{"compound": "HF2⁻-induced splitting of Ge(OGeH3)2(OH)-OGeH3 (GeO2 model cluster) at its Ge–O bond under aqueous conditions", "system": "associative pathway, 3 additional explicit waters, etchant concentration 1 mol/L", "method": "ωB97M-V/SMD//B3LYP-D4", "remark": "this method missed its lab check", "gas-phase electronic contribution to the activation free energy at 25 °C [kJ mol⁻¹]": -78.3, "continuum solvation contribution to the Gibbs energy of activation at 25 °C [kJ mol⁻¹]": 43.2, "vibrational zero-point term in the activation Gibbs energy at T = 25 °C [kJ mol⁻¹]": 12.2, "ΔH_therm contribution to ΔG‡(25 °C) [kJ mol⁻¹]": -1.4, "entropy correction (-TΔS) to the Gibbs activation energy at 25 °C [kJ mol⁻¹]": 60.1}
{"compound": "ZnO (zinc monoxide)", "system": "vacancy on the O sublattice adjacent to substitutional S on the O site, charge +1, spin 1/2, about Cs symmetry, nucleus: S with 4 Zn at 2.24 to 2.30 Å, part of the defect, 2.24 Å from the atom with the most spin", "method": "DFT-HSE06", "remark": "this charge is never the stable one", "³³S nuclear quadrupole coupling constant [MHz]": -5.85, "asymmetry parameter η": 0.10, "∫(ρ↑ − ρ↓) dV over the atom's Voronoi cell [electrons]": 0.047, "PAW-sphere s spin population of the atom [electrons]": 0.004, "p contribution to the site's PAW-sphere spin magnetisation [electrons]": 0.030, "integrated d spin density inside the atomic PAW sphere [electrons]": 0.001}
{"compound": "amorphous SiBCN (hydrogen content 8 at.%, cell composition Si28B24N54C8H10)", "system": "reaction Si-N + HBr → Si-Br + H-N of one molecule with one Si-N bond, for one typical Si–N bond of length 1.67 Å, Si bound to 3 N and 1 C, departing N bound to 3 Si, Si–N–Si angles of 124° and 140° to this bond", "method": "PBE0-D3(BJ) on r2SCAN+rVV10 geometries", "remark": "the glass is a bond-switching model; this glass's gap and easiest reactions may be those of defects; the attacked bond doesn't fully break", "computed E_g (Γ point, TS) [eV]": 3.98, "computed product-state energy gap of the cell at the Gamma point [eV]": 3.90}
{"compound": "clean (2 × 1) Si(001) surface", "system": "band of the umbrella of GeH3 bonded to Si (one mode per cell) at the reacting site after the step GeH4(g) → GeH3* + H* (at the two atoms of one dimer (bare Si and bare Sn)), cell area 2.4 nm²", "method": "DFT-PBEsol", "remark": "not checked against measurements; the product may have lower forms", "surface-normal component of the infrared intensity per cell [km/mol]": 61}
{"compound": "P6₃mc phase of AlN with 1.39% of its nitrogen atoms replaced by selenium (6.7×10²⁰ cm⁻³)", "system": "periodic array of neutral dopants, undoped r2SCAN lattice, site symmetry m, no SOC", "method": "LAK on r2SCAN geometries", "remark": "not checked against measurements; other states lie between the host-like edges", "computed change in E_g with doping (host-like valence edge to host-like conduction edge) [eV]": -0.011}
{"compound": "interstitial O near the interface of SiO2 with the polar 4H-SiC faces, (0001) and (000-1)", "system": "0.6 Å into the amorphous SiO2 from interface 2, the C face, (000-1), of 4H-SiC against SiO2, bonded to 1 C + 2 Si at charge +2, bonded to 2 Si at charge -2", "method": "TASK", "remark": "one site in one model; the same calculation in HSE06 missed its lab check", "position of the 0/-2 charge transition level relative to the valence-band maximum of 4H-SiC [eV]": 2.44}
{"compound": "GaN (gallium mononitride)", "system": "vacancy on the N sublattice adjacent to substitutional O on the N site, charge +1, spin 1/2, about Cs symmetry, nucleus: N with 4 Ga at 1.94 Å, 4.83 Å from the atom with the most spin, mean of 2 alike", "method": "r2SCAN on HSE06 geometries", "remark": "in a test radical the isotropic part was over 25% off the all-electron value", "isotropic part of the nitrogen-14 hyperfine tensor [MHz]": 17.7, "¹⁴N anisotropic hyperfine constant b (A∥ = a + 2b) [MHz]": 2.00}
{"compound": "Ge(110):F with one F per top Ge", "system": "etch step F(g) → F (on the site's own Ge), with the surface's Ge-Ge (the named bond) parted (the first reaction of F• near the Ge-Ge chain bond of (*Ge)(*GeF)GeF2; once the site has reacted with 1 F2), 1.36 nm² surface cell", "method": "r2SCAN+rVV10", "length of the newly formed Ge-F bond in the product [Å]": 1.72}
{"compound": "C-substituted GaAlAs2 (P-4m2, 12.5% of the Al sublattice, dopant concentration 1.4×10²¹ cm⁻³)", "system": "ordered alloy phase, periodic dopants in the neutral charge state, undoped r2SCAN lattice vectors, spin-orbit effects omitted", "method": "HSE06 on r2SCAN geometries", "remark": "not checked against measurements; one dopant per cell can't show mixed charge states", "number of mobile carriers per dopant in the bands of the host": 0.00}
{"compound": "amorphous HfO2 bearing 6.7 fluorine atoms per square nanometer", "system": "C atom (bonded to 3 H and Ga; C-Ga 1.99 Å) of intact adsorbed GaMe3, surface coverage 0.84 nm⁻²", "method": "HSE06 ΔSCF on r2SCAN+rVV10 geometries", "remark": "its lab check passed, but had no case like this; one small patch, and a learned potential made the glass; the surface is metastable, as it has a lower form", "C 1s core ionization energy (relative to the vacuum level of the surface with no adsorbate, calibrated using one experimental peak) [eV]": 289.21}
{"compound": "SiO2(101) (α-cristobalite, OSiMe3: 2.4 nm⁻², OH: 2.4 nm⁻²)", "system": "Cl atom (bonded to In; one of 3 alike) of intact adsorbed InCl3, surface coverage 0.61 nm⁻²", "method": "r2SCAN ΔSCF on r2SCAN+rVV10 geometries", "remark": "its lab check passed, but had no case like this; one of several forms of this termination", "Cl 2p3/2 core ionization energy (relative to the vacuum level of the surface with no adsorbate, calibrated using one experimental peak) [eV]": 204.01}
{"compound": "Ir at the coincidence interface between Cu(111) and bcc Ta(110)", "system": "one impurity atom per 0.78 nm², near-coincidence match of 14:10 surface cells, in-plane rotation 10.2°, misfit accommodated by straining the tantalum 3.1% and -2.7%", "method": "DFT-r2SCAN", "remark": "not checked against measurements; an idealized interface, with no sites tried inside the Ta; the conductor would break within itself first", "fracture-surface segregation energy of a solute in Cu, from a bulk substitutional site to the Cu fracture surface, negative if bound [eV]": 0.16}
{"compound": "EtOH adsorbed on Pt(111), with a quarter layer of O in fcc hollows (2×2)", "system": "non-dissociative adsorption, θ = 0.94 nm⁻²", "method": "r2SCAN+rVV10", "remark": "not checked against measurements", "adsorption energy (negative if bound) [eV]": -0.88}
{"compound": "amorphous InGaZnO4", "system": "reaction In-O + H2S → In-SH + H-O of one molecule with one In-O bond, at one 2.07 Å bond picked for a low transition state and for a low product, with the attacked In bonded to 5 O, and the leaving O to 1 Zn, 2 Ga and 1 In at angles of 93°, 117° and 129° to the bond, before the molecule comes", "method": "r2SCAN+rVV10", "remark": "a learned potential made the glass", "net atomic charge on the attacked In (Bader) [e]": 1.90, "Bader charge on the leaving O atom [e]": -1.28}
{"compound": "atomic Cl adsorbed on Ni/Si-terminated NiSi(111) precovered with 0.6 iPr-dad per nm²", "system": "1.54 nm² cell, iPr-dad: 1,4-diisopropyl-1,4-diazabutadiene", "method": "optB88-vdW//rev-vdW-DF2", "remark": "the same calculation in rev-vdW-DF2 missed its lab check on clean surfaces", "adsorption energy E_ads (negative = bound) [eV]": -3.89}
{"compound": "elementary step HCOOH* → HCO* + OH* on Mo(110) at an I precoverage of 5.3 nm⁻²", "system": "surface cell area 1.12 nm²", "method": "harmonic transition-state theory on r2SCAN+rVV10//rev-vdW-DF2", "remark": "the same calculation in rev-vdW-DF2 missed its lab check on clean surfaces' barriers; the layer rearranges into a higher form than its reference, and a lower one may exist", "log10(k_f/s⁻¹) at 200 °C": 10.3, "log10(k_f/s⁻¹) at 300 °C": 10.8, "log10(k_f/s⁻¹) at 400 °C": 11.2, "log10 of the reverse rate constant in s⁻¹ at 300 °C, per site at unit coverages": -1.7}
{"compound": "Co replacing Si at the (131) twin boundary in C54-phase TiSi2", "system": "A = 0.73 nm² per solute, unit cell set with c > b > a", "method": "DFT-r2SCAN", "remark": "not checked against measurements", "Rice-Wang strengthening energy per solute atom (positive = strengthening, negative = embrittling), solute in its most stable site on either fracture surface [eV]": 0.30, "change in the Griffith work of interfacial separation due to the solute (most stable site on either fracture surface) [J m-2]": 0.07, "free surface segregation energy E_seg (bulk TiSi2 substitutional reference, solute in its lowest-energy site on either fracture surface, exothermic negative) [eV]": -0.92}
{"compound": "zinc-blende GaP", "space_group": "F-43m", "system": "Si on P's site, charge 0, spin 1/2, about Cs symmetry, nucleus: P with 4 Ga at 2.36 to 2.39 Å, 3.82 Å from the atom with the most spin, mean of 2 alike", "method": "DD-PBE0 on HSE06 geometries", "remark": "probably depends on the cell's size; sensitive to the k-mesh", "∫(ρ↑ − ρ↓) dV over the atom's Voronoi cell [electrons]": 0.047}
{"compound": "Ti2AlN", "space_group": "P63/mmc, No. 194", "system": "Ca diffusion by exchange with a vacancy, substitutional on the Al site, paired with V_Al", "method": "DFT-r2SCAN", "remark": "this method missed its lab check; diffusion in real samples may be far faster", "equilibrium-vacancy diffusion activation energy with μ_Al set to bulk Al [eV]": 3.82}
{"compound": "a-In–Ga–Zn–O with cation ratio In:Ga:Zn = 5:1:6", "system": "O atom (neighbours In at 2.11 Å (which has 5 O), In at 2.16 Å (5 O), In at 2.19 Å (6 O), Zn at 2.19 Å (5 O)), no defects, quench #5, broadening = 1 eV, energy calibrated to expt. ZnO peak", "method": "LAK with a full core hole on r2SCAN geometries", "remark": "not checked against measurements; a learned potential made the glass", "maximum cross-section σ_max of the 1st of 2 O K-edge absorption peaks [Mb]": 1.30, "peak absorption cross section at the oxygen K edge (2nd peak out of 2) [Mb]": 0.65}
{"compound": "amorphous In-Zn mixed oxide with a molar In-to-Zn ratio of 1:1", "system": "In atom (bonded to 5 O; 3.03 Å from the defect) at interstitial H (charge -1; as a hydroxyl; nearest metals Zn at 2.5 Å, Zn at 2.7 Å, In at 2.8 Å, In at 2.8 Å and In at 3.0 Å)", "method": "LAK on r2SCAN geometries", "remark": "such values missed their lab check, which had only other elements; a learned potential made the glass; it may ionize in a larger cell; metals trap two of the electrons, and in HSE06 such forms are almost never as stable as charge +1; the sign means little, as η is near 1", "indium-115 quadrupolar coupling C_Q [MHz]": -162}
{"compound": "fluorine ingress at the (111) face of copper", "system": "F coverage 5.9 nm⁻² (3 per cell), least strongly bound atom, lowest-energy subsurface site at depth ≤ 2.15 Å → lowest-energy site at depth 2.15–4.3 Å, others stay on the surface", "method": "BEEF-vdW on rescaled rev-vdW-DF2 geometries", "remark": "not checked against measurements; a host atom moved far off its site; metastable, as a structure with another adatom moved lies lower; the saddle leads to a state with a displaced host atom; not the effective barrier, as the route passes a lower minimum that would trap the atom", "energy of the saddle point relative to the starting site, without zero-point energy [eV]": 0.48}
{"compound": "Re", "space_group": "P63/mmc", "system": "interstitial F, most stable site, F next to 4 Re", "method": "DFT-r2SCAN", "shortest F-Re interatomic distance [Å]": 2.01, "d(F–nearest ideal Re site) [Å]": 1.50}
{"compound": "GaAs (gallium monoarsenide)", "system": "interstitial Li adjacent to substitutional Si on the As site, charge 0, C3v symmetry, local vibrational mode: the 3rd highest of 4, shared by the defect's Si and Li, 2-fold degenerate", "method": "HSE06 at r2SCAN's lattice", "harmonic frequency calculated in the 64-atom host supercell with one k-point [cm⁻¹]": 352}
{"compound": "amorphous In-Ga mixed oxide with a molar In-to-Ga ratio of 1:5", "system": "O atom (bonded to 4 Ga; to 3 Ga without the defect; 3.40 Å from the defect) at an O vacancy holding one H (charge +1; as H on metal; the missing O was bonded to 3 Ga; nearest metals Ga at 1.8 Å, Ga at 2.0 Å, Ga at 2.1 Å, Ga at 3.1 Å and Ga at 3.6 Å)", "method": "DFT-r2SCAN", "remark": "such values missed their lab check; a learned potential made the glass", "NQCC C_Q for ¹⁷O [MHz]": -2.20, "electric field gradient asymmetry parameter": 0.89}
{"compound": "one additional Br atom incorporated in an amorphous Ti37Al27C36 matrix", "system": "mean over sampled cells, zero-point vibrations neglected", "method": "PBEsol on rescaled r2SCAN geometries", "remark": "not checked against measurements; a most stable site has a host atom moved to another place, and a lower one may have been missed; a site's energy may be too low, if the glass itself settled; the chain of hops may not join up in DFT; the glass itself settled at a site, which makes this unsure; for H in metallic glasses such barriers are mostly above the measured ones; a learned potential made the glass", "diffusion activation energy [eV]": 3.22}
{"compound": "beta-gallia", "space_group": "C2/m, No. 12", "system": "substitutional Si on the Ga site adjacent to substitutional Mg on the Ga site, charge +1, spin 1/2, on the Ga site with 4 O at a mean 1.84 Å and the Ga site with 6 O at a mean 2.00 Å, about C1 symmetry, nucleus: Si with 4 O at 1.64 to 1.66 Å, part of the defect, 4.48 Å from the atom with the most spin", "method": "DD-PBE0 on HSE06 geometries", "∫(ρ↑ − ρ↓) dV over the atom's Voronoi cell [electrons]": 0.000}
{"compound": "single Ga atom on freestanding pristine monolayer 1T-SnS2", "method": "RPBE on r2SCAN+rVV10 geometries", "remark": "the same calculation in r2SCAN+rVV10 missed its lab check; a lower state that displaces an atom of the sheet isn't counted", "E_b at the lowest-energy site, relative to the free atom (positive = bound) [eV]": 1.85}
{"compound": "amorphous HfO2 on monolayer WSe2", "system": "O vacancy (charge 0; 6.4 Å into the amorphous HfO2 from the interface; nearest its centre are Hf at 2.0 Å, Hf at 2.0 Å and Hf at 2.0 Å) in a stack", "method": "PBEsol on HSE06+D3(BJ) geometries", "remark": "atoms' shifts narrowly missed their lab check; one small model of the interface", "defect-induced chemical shift of the hafnium 4f binding energy (initial state, one atom, lower-valued of 2 environments at 2.0 Å from the defect centre) [eV]": -0.17, "mean initial-state Hf 4f core-level shift (CLS) in binding energy due to the defect for 2 atoms at 2.0 Å from its centre (higher in value of 2 inequivalent sets there) [eV]": 0.01, "average initial-state O 1s BE shift due to the defect for the 2 atoms in the lower-valued of 2 groups 2.6 Å from its center [eV]": 0.09, "initial-state O 1s BE shift due to the defect for the atom with the higher of 2 distinct values 2.6 Å from its center [eV]": 0.18, "initial-state O 1s binding energy shift due to the defect, for a single atom 2.7 Å from the defect centre [eV]": 0.08, "defect-induced chemical shift of the oxygen 1s binding energy (initial state, one atom, lower-valued of 2 environments at 2.8 Å from the defect centre) [eV]": -0.01}
{"compound": "aqueous cleavage of the Si-H bond of Si(OH)-H on an edge of a ten-atom cage cut from silicon and capped with H, as on a (100) face (a cluster model of silicon) by water (helped by NH3)", "system": "3 additional explicit waters, etchant concentration 1 mol/L, associative mechanism, alternative to the lowest-energy path located", "method": "PBE0-D3(BJ)/SMD//B3LYP-D4", "remark": "this method missed its lab check", "ΔG‡ at 25 °C (maximum rise in G from the reactants or any prior minimum) [kJ mol⁻¹]": 68.8}
{"compound": "cubic boron nitride", "system": "interstitial Ta", "method": "r2SCAN with HSE06 band edges", "remark": "a lower state may be missing; an unsure finite-size correction; the guest may have taken a host atom's site", "zero-phonon line for electron capture in charge state +3 [eV]": 3.51, "lattice relaxation energy for electron capture by the +3 charge state [eV]": 0.45, "mean phonon energy ħω for electron capture at q = +3 [meV]": 132, "Huang–Rhys factor (lower bound) for electron capture in the +3 charge state": 3.4, "classical barrier for electron capture by multiphonon emission at a center of charge +3 [eV]": 5.19, "emission bandwidth at 300 K for electron capture by a center of charge +3 [eV]": 0.58}
{"compound": "MoO2Br* → MoO2* + Br* on the Mo/Si-terminated (110) surface of tetragonal MoSi2", "method": "harmonic transition-state theory on rev-vdW-DF2", "remark": "this method missed its lab check on barriers; no saddle, and the path may rise further", "log10(k_f/s⁻¹) at 200 °C": 10.6, "log10(k_f/s⁻¹) at 300 °C": 10.9, "log10(k_f/s⁻¹) at 400 °C": 11.1, "log10 of the reverse rate constant in s⁻¹ at 300 °C, per site at unit coverages": 11.3}